Computed values

Q: What does r2SCAN meta-GGA give for AcThRh2 (Pmmn)?
A: The formation energy is -0.9 eV/atom.

Q: What does the study of a defect (r2SCAN, against HSE06's band edges) give for the Naᵢ defect in cubic spinel Zn₂SiO₄?
A: The defect's formation energy in mid-gap, under the growth that favours it is 4.48 eV and the mid-gap cost of interstitial Na from its element is 2.76 eV.

Q: What does r2SCAN meta-GGA give for an orthorhombic Sr₃Be₂ZnSi₃(011) slab (Cmcm)?
A: The surface energy is 1.0 J/m2.

Task: estimate the r2SCAN meta-GGA result for LiGaSi₂O₆ clinopyroxene (C2/c).
Answer: shear modulus 70 GPa and Young's modulus 178 GPa